First-principles data

With PET-OMAD-S (machine-learned potential), we obtain for tetragonal Ca1 Ga2 Zn2 (No. 129) a lowest ω_opt(Γ) (< 0 if imaginary) of 64.21 cm-1. With LDA, we obtain for orthorhombic ordered Ge0.5Si0.5O2 (No. 65) ([001]–[010] shear strain: +1.5%) a lowest ω_opt(Γ) (< 0 if imaginary) of 181.4 cm-1, an average electronic part of the relative permittivity of 3.842 and a long-wavelength refractive index n∞ averaged over polarisation directions of 1.960.